- post-titanite CaGe2O5: DFT (r2SCAN) shear modulus 92.3 GPa, elastic modulus (E) 234 GPa, lateral contraction ratio ν 0.27, ρ 5.08 g cm⁻³, bulk modulus (K) 162 GPa, universal elastic anisotropy index 0.22 [experiment: CaGe2O5 (phase not stated): density = 4.86 g/cm³]